DFT results

| formula | symmetry | system | theory | result |
|---|---|---|---|---|
| scandium platinum silicide (Sc2PtSi6) | Cmmm | - | r2SCAN | modulus of rigidity (G) 72 GPa; Young modulus 175 GPa |
| MgZn5O6 | C2 | - | HSE06 | theoretical smallest direct band-gap energy Eg,dir 2.80 eV; D_calc 5.20 g/cm3 |
| intermetallic Ni2PtGa3 (023) | P2_12_12_1 | NM calculation | r2SCAN | γ_surf 1.5 J/m2 |
| Sr2BeWO6 | Fm-3m | - | HSE06 | theoretical band gap 4.1 eV |